First-principles data

[r²SCAN-D4//ωB97X-D3(BJ)] the product complex of the gas-phase protolysis TiH3I + H2 → TiH4 + HI, singlet (remark: not checked against measurements): enthalpy at 298 K relative to the separated reactants = 168.3 kJ/mol
[r2SCAN] CdSe (F-43m), (100) surface, 18.4 Å slab, relaxed in the 1×1 cell, cut between atomic planes 1.53 Å apart, with Se outermost on one side and Cd on the other (remark: may depend on the slab's thickness): work function (on the side cut with Se outermost) = 6.47 eV, work function (on the side cut with Cd outermost) = 3.77 eV
[LAK on r²SCAN geometries] non-crystalline Ga-Zn oxide of metal composition Ga:Zn = 1:1, Zn atom (with a share of the trapped electrons; neighbours O at 1.93 and 2.16 Å; nearest metal Zn at 2.41 Å; 1.53 Å from the defect) at an O vacancy with one H 2.2 Å away (charge -1; as H on metal; the missing O was bonded to 1 Ga and 3 Zn; the metals nearest to the vacant site are Zn at 1.5 Å, Zn at 1.9 Å, Zn at 2.1 Å, Ga at 2.3 Å and Ga at 3.4 Å) (remark: such values missed their lab check; a learned potential made the glass; the structure isn't a minimum in HSE06; metals trap two of the electrons): quadrupole coupling C_Q of ⁶⁷Zn = -37.6 MHz, field-gradient asymmetry η = 0.71
[HSE06 on r²SCAN+rVV10 geometries] a free-standing (100) film of 6 cation layers cut from antipolar orthorhombic (Pbca) ZrO2, indexed on a 10.1 × 5.3 × 5.1 Å cell, at -3% biaxial strain, bare (remark: not checked against measurements; it may have no barrier to the lower form; only metastable; the k-mesh can miss a band edge): electron affinity (from the bulk band edge, face with the higher vacuum level) = 3.29 eV, electron affinity (from the bulk band edge, face with the lower vacuum level) = 3.25 eV
[harmonic transition-state theory on r²SCAN+rVV10//rev-vdW-DF2] the reaction Si2Cl6* → SiCl2SiCl3* + Cl* on Si-terminated Mo3Si(110) precovered with 5.2 I per nm², 1.35 nm² cell (remark: the same calculation in rev-vdW-DF2 missed its lab check on clean surfaces' barriers; a lower path may have been missed; only an estimate, as no saddle converged; may be too fast, as any rise to the separated fragments isn't counted): log10 of the forward rate constant in s⁻¹ (200 °C) = -0.6, log10 of the forward rate constant in s⁻¹ (300 °C) = 1.6, log10 of the forward rate constant in s⁻¹ (400 °C) = 3.1, log10 of the reaction probability per collision from the gas (300 °C, if the layer doesn't block it) = -9.9
[r²SCAN-D4//ωB97X-D3(BJ)] gas-phase dissociation Cu(nacnac)(PF3) → Cu(nacnac) + PF3, nacnac: N,N'-dimethyl-2,4-pentanediiminato (remark: not checked against measurements): bond dissociation energy at 0 K = 1.61 eV
[LC-ωPBE-D3(BJ)/SMD//B3LYP-D4] acid-mediated (H₃O⁺) hydrolytic rupture of the Ge–O bond in the oxidized-SiGe model compound Ge(OH)₃-OSiH₃ in water, 4 further explicit waters, etchant at 1 mol/L, associative path (remark: this method missed its lab check; probably too high, as the hydronium must stay beside the bond): Gibbs energy of the reactant complex relative to the separated reactants (25 °C) = 24.7 kJ/mol, Gibbs energy of the first transition state relative to the separated reactants (Ge-O forms, 25 °C) = 46.3 kJ/mol, Gibbs energy of the first intermediate relative to the separated reactants (adduct, 25 °C) = 45.7 kJ/mol, Gibbs energy of the second transition state relative to the separated reactants (H transfer, 25 °C) = 54.4 kJ/mol, Gibbs energy of the second intermediate relative to the separated reactants (adduct, 25 °C) = 49.8 kJ/mol, Gibbs energy of the third intermediate relative to the separated reactants (adduct, 25 °C) = 58.0 kJ/mol
[rev-vdW-DF2] inward diffusion of N on ferromagnetic Co (0001), the most weakly bound atom of an adsorbed layer of 4.2 N atoms/nm² (2 per cell), with the others left on the surface, from its most stable site up to 2.15 Å deep to that 2.15 to 4.3 Å deep (remark: not checked against measurements): overall barrier (without zero-point energy) = 1.47 eV, zero-point correction to the barrier = -0.01 eV, rate prefactor (300 °C) = 7.4e+12 s⁻¹
[PBEsol on HSE06 geometries] hexagonal La₂O₃ (#164), O vacancy neighboring an Al dopant on a La site, charge +1, spin 1/2, on the O site with 6 La at a mean 2.73 Å, about Cs symmetry, nucleus: La with 6 O at 2.32 to 2.70 Å, 4.15 Å from the atom with the most spin, mean of 2 alike: net spin on the atom (in its Voronoi cell) = 0.106 electrons
[r²SCAN ΔSCF on r²SCAN+rVV10 geometries] bare m-HfO₂(-111) surface, F atom (bonded to Si; F-Si 1.58 Å) of intact adsorbed SiF4, coverage 0.76 per nm² (remark: its lab check passed, but had no case like this; at best metastable, as a reacted form is lower): core-level F 1s binding energy (from the vacuum level of the adsorbate-free surface, calibrated to one measured line) = 691.60 eV
[RPBE//rev-vdW-DF2] the reaction SiH2Cl2* → SiHCl2* + H* on Co/Si-terminated CoSi(100) precovered with 3.4 CH2CHCH2 per nm², 1.17 nm² cell (remark: not checked against measurements; the layer rearranges into a higher form than its reference, and a lower one may exist; an adsorbed state may be short-lived; it may split as it lands): reaction energy (each species adsorbed separately) = 0.07 eV
[r2SCAN] interstitial H in amorphous In2O3 (in cells of 150 atoms), Fermi level at the conduction band minimum, against ½H2 (remark: a learned potential made the glass; not checked against measurements; some of its traps are shallow in r2SCAN, and may ionise in a larger cell): standard deviation over sites of the formation energy (charge -1) = 0.71 eV